DFT results

At the r2SCAN+rVV10 level, the reaction Mo(CO)6 → Mo(CO)5* + CO at a full inhibitor layer of ethanol (bound by EtOH + OH* → C2H5O* + H2O; 5.4 per nm²), less one molecule per cell, on amorphous Al<sub>2</sub>O<sub>3</sub> with 7.2×10¹⁴ OH/cm² (simulation cell cross-section 1.11 nm²) (remark: not checked against measurements; an unconfirmed saddle; one patch of a glass that a learned potential made; the slab has a lower form) shows a TS energy relative to separated reactants of 2.49 eV and an activation energy from the adsorbed state of 3.24 eV. At the optB88-vdW//r2SCAN+rVV10 level, the reaction Ru(dmbd)(CO)3 → Ru(dmbd)(CO)2* + CO (Ru(dmbd)(CO)3 = tricarbonyl(2,3-dimethylbutadiene)ruthenium) at a full inhibitor layer of bis(dimethylamino)dimethylsilane (bound by SiMe2(NMe2)2 + H* → SiC4H12N* + C2H7N; 2.1 per nm²) on amorphous SiO<sub>2</sub> with 4.1×10¹⁴ OH/cm² (simulation cell cross-section 1.45 nm²) (remark: not checked against measurements; one patch of a glass that a learned potential made; the slab has a lower form) shows a TS energy relative to separated reactants of 1.19 eV, an activation energy from the adsorbed state of 2.20 eV, a reaction energy before product desorption, relative to the separated reactants of 0.98 eV and an overall energy change of reaction from isolated reactants to isolated products of 1.19 eV. According to r2SCAN+rVV10, the reaction N-[C2H6ClSi]* + Ru(EtCp)2 → N-Ru(EtCp)* + [C2H6ClSi]EtCp (Ru(EtCp)2 = bis(ethylcyclopentadienyl)ruthenium) at a full inhibitor layer of dichlorodimethylsilane (bound by SiMe2Cl2 + H* → SiC2H6Cl* + HCl; 2.6 per nm²) on amorphous Si3N4 with 4.3 NH2 and 4.3 NH per nm² (1.16 nm² cell) (remark: not checked against measurements; from a constrained structure, not a true saddle; its edge-sharing tetrahedra may be unusually reactive; one patch of a glass that a learned potential made; the slab has a lower form) has a TS energy relative to separated reactants of 5.40 eV and an activation energy from the adsorbed state of 6.21 eV. At the rev-vdW-DF2//r2SCAN+rVV10 level, the reaction [C6H13S]* + Hf(NMe2)4 → NMe2* + [C6H13S]Hf(NMe2)3 (Hf(NMe2)4 = tetrakis(dimethylamido)hafnium) at a full inhibitor layer of hexanethiol (bound by HexSH → C6H13S* + ½ H2; 5.7 per nm²), less one molecule per cell, on bare Ru(0001) (1.57 nm² cell) (remark: not checked against measurements; from a constrained structure, not a true saddle) shows a TS energy relative to separated reactants of 4.61 eV and an activation energy from the adsorbed state of 5.26 eV. At the ωB97M-V//r2SCAN+rVV10 level, the reaction O-[C3H9Si]* + Hf(MeCp)2Me(OMe) → O-Hf(MeCp)2(OMe)* + [C3H9Si]Me (Hf(MeCp)2Me(OMe) = methoxo(methyl)bis(methylcyclopentadienyl)hafnium) at a full inhibitor layer of (dimethylamino)trimethylsilane (bound by SiMe3(NMe2) + H* → SiC3H9* + C2H7N; 2.5 per nm²), less one molecule per cell, on amorphous HfO<sub>2</sub> with 6.7×10¹⁴ OH/cm² (simulation cell cross-section 1.19 nm²) (remark: not checked against measurements; an unconfirmed saddle; one patch of a glass that a learned potential made) shows a TS energy relative to separated reactants of 1.74 eV and an activation energy from the adsorbed state of 3.09 eV. At the optB88-vdW//r2SCAN+rVV10 level, the reaction MoO2Cl2 → MoO2Cl* + Cl* at a full inhibitor layer of 1,2,4-triazole (bound by triazole → C2H2N3* + ½ H2; 5.6 per nm²), less one molecule per cell, on bare TiN(100) (1.78 nm² cell) (remark: not checked against measurements; its electronic state is in doubt) shows a TS energy relative to separated reactants of -1.15 eV, an activation energy from the adsorbed state of 0.48 eV, a change in transition-state energy on inhibition, inhibited minus uninhibited, most favourable site on each surface of 2.33 eV and a reaction energy before product desorption, relative to the separated reactants of -1.77 eV.